Computed values

At the the Boltzmann equation for a metal (on r2SCAN's electron-phonon coupling, with PBEsol's spin-orbit correction) level, Ti2TlC MAX phase (spin-orbit: if heavy) shows a r2SCAN electron-phonon resistivity at 300 K, SOC-corrected where applicable of 13.53 μΩ-cm, a ρph(300 K) along the most conductive axis of 9.79 μΩ-cm, a maximum-to-minimum directional resistivity ratio of 5.85, an electronic mean free path ℓ at T = 300 K from r²SCAN, with any spin–orbit coupling correction included of 16.9 nm, an electron Drude lifetime τD at T = 300 K from r2SCAN, with spin–orbit correction if any of 30.2 fs and a ρ(300 K) for 8 nm × 8 nm wire (r2SCAN, SOC-corrected where applicable) of 20.7 μΩ-cm. At the phonons alone in r2SCAN, at 300 K level, cubic BaCuZn12 (Fm-3c, no. 226) (spin-orbit: if heavy) shows a r2SCAN electron-phonon resistivity at 300 K, SOC-corrected where applicable of 24.29 μΩ-cm and an electronic mean free path ℓ at T = 300 K from r²SCAN, with any spin–orbit coupling correction included of 11.5 nm. According to phonons alone in r2SCAN, at 300 K, tetragonal TiMo7 (P4/mmm, no. 123) (spin-orbit: if heavy) has a r2SCAN electron-phonon resistivity at 300 K, SOC-corrected where applicable of 6.56 μΩ-cm and an electronic mean free path ℓ at T = 300 K from r²SCAN, with any spin–orbit coupling correction included of 14.8 nm. At the phonons alone in r2SCAN, at 300 K level, tetragonal SrZnAl3 (I4mm, no. 107) (spin-orbit: if heavy) shows a r2SCAN electron-phonon resistivity at 300 K, SOC-corrected where applicable of 13.42 μΩ-cm and an electronic mean free path ℓ at T = 300 K from r²SCAN, with any spin–orbit coupling correction included of 17.0 nm.